Calculated properties

According to r2SCAN+rVV10, electron self-trapping in V2O5 (vanadium pentoxide) in Pnma has a polaron stabilization energy of 0.22 eV, an Ec − Et of 0.70 eV and a distortion energy E_dist of 0.48 eV.
According to r2SCAN, a self-trapped electron in PtIn6Ge2O9 in Fm-3m (remark: no self-trapped carrier was found) has a polaron stabilization energy of 0.00 eV.
At the r2SCAN level, electron self-trapping in wurtzite-stannite Cu2MgSiSe4 (remark: no self-trapped carrier was found) shows a polaron stabilization energy of 0.00 eV.
At the r2SCAN level, a self-trapped hole polaron in CuBSeS in Cc (remark: no self-trapped carrier was found) shows a polaron stabilization energy of 0.00 eV.
According to r2SCAN+rVV10, a self-trapped hole polaron in BaLaAgSe2S in Cmcm (remark: no self-trapped carrier was found) has a polaron stabilization energy of 0.00 eV.
At the r2SCAN level, electron self-trapping in CuNbS3 in Pnma (remark: no self-trapped carrier was found) shows a polaron stabilization energy of 0.00 eV.
At the r2SCAN level, electron self-trapping in PbSb2O6-type calcium metaantimonate (remark: no self-trapped carrier was found) shows a polaron stabilization energy of 0.00 eV.
According to r2SCAN, electron self-trapping in layered perovskite lanthanum dititanate in P21 has a polaron stabilization energy of 0.32 eV, an Ec − Et of 1.01 eV, a distortion energy E_dist of 0.69 eV and an activation energy for hopping of 0.15 eV.
At the r2SCAN level, a self-trapped electron in Ba2Y2O5 in C2/m (remark: no self-trapped carrier was found) shows a polaron stabilization energy of 0.00 eV.
At the r2SCAN+rVV10 level, electron self-trapping in chalcopyrite zinc tin antimonide (remark: no self-trapped carrier was found) shows a polaron stabilization energy of 0.00 eV.
At the r2SCAN level, a self-trapped hole in Li5La5Si4N12 in P-4b2 shows a polaron stabilization energy of 0.30 eV, an Et − Ev of 0.76 eV, a distortion energy E_dist of 0.46 eV and an activation energy for hopping of 0.10 eV.
At the r2SCAN+rVV10 level, electron self-trapping in Rb3GePSe7 in P-1 shows a polaron stabilization energy of 0.52 eV, an Ec − Et of 1.44 eV and a distortion energy E_dist of 0.92 eV.
According to r2SCAN, a self-trapped hole polaron in alpha-AgI3O8 has a polaron stabilization energy of 0.65 eV, an Et − Ev of 1.34 eV and a distortion energy E_dist of 0.69 eV.
According to r2SCAN+rVV10, a self-trapped hole in luzonite-type In3GaAs4 in P-43m (remark: no self-trapped carrier was found) has a polaron stabilization energy of 0.00 eV.
At the r2SCAN level, a self-trapped hole polaron in grossular (Ca3Al2Si3O12) shows a polaron stabilization energy of 0.77 eV, an Et − Ev of 2.03 eV and a distortion energy E_dist of 1.26 eV.
At the r2SCAN level, electron self-trapping in PdF4 (palladium tetrafluoride) in Fdd2 shows a polaron stabilization energy of 0.21 eV, an Ec − Et of 0.54 eV, a distortion energy E_dist of 0.33 eV and an activation energy for hopping of 0.06 eV.